Crystal & Space group & Method & V/N [Å³/atom] \\
\hline
TiHfCAs & P4/mmm, No. 123 & PBE & 15.5 \\